According to rev-vdW-DF2, Al-precovered Mo(321) (5.4 Al per nm²) with adsorbed MoCl5 (1.11 nm² surface supercell) (remark: it may split as it lands) has a minimum Mo-Mo bond length between adsorbate and surface of 2.74 Å, a shortest Mo-Al distance (adsorbate Mo, surface Al) of 2.78 Å, a shortest Cl-Mo distance (adsorbate Cl, surface Mo) of 2.38 Å, a shortest Cl-Al distance (adsorbate Cl, surface Al) of 2.25 Å and a longest molybdenum-chlorine bond length in the adsorbate of 2.72 Å.